Within rev-vdW-DF2, AlCl₃ adsorbed on (111)-oriented, Al/Sc-terminated Al₃Sc after prior adsorption of 7.7 Br atoms per nm² (surface cell area 1.16 nm²) is found to have a Al-Cl bond length within the adsorbate of 2.11 Å.